DFT results

compound	symmetry	case	functional	work function [eV]
SrRu2SiP	I4mm	(103) surface, ending in Ru over P	r2SCAN	3.62